Simulation summary

## XA-type Fe2CoSi
r2SCAN results
shear modulus: 112 GPa
Young's modulus: 287 GPa

## MgPt7 in Fm-3m, no. 225
r2SCAN results
bulk modulus: 242 GPa

## CuGe2As3 in Cc
PBEsol results
bulk modulus: 72 GPa

## β-gallium sesquiselenide
the study of doping limits (r²SCAN+rVV10, against HSE06's band edges) results
n-type doping limit below the conduction-band bottom: 0.084 eV
p-type doping limit above the valence-band top: -0.08 eV

## LiAsSe2 in Cc, (100) surface
r2SCAN results
remark: may be polar
surface energy: 0.19 J/m²

## ordered ZnSe0.2S0.8 in I-4, no. 82
HSE06 results
theoretical least direct gap: 3.15 eV

## orthorhombic lanthanum indium oxide in Pnma, no. 62, (1 0 0)-oriented surface
band alignment in G0W0 (on r²SCAN's bands) results
remark: about 0.4 eV less on a face of like energy
ionisation energy by G0W0: 7.20 eV
electron affinity by G0W0: 2.43 eV
margin for making oxygen at pH 7 by G0W0: 1.94 eV

## BiScSe3 in Pnma
r2SCAN results
formation energy: -1.18 eV per atom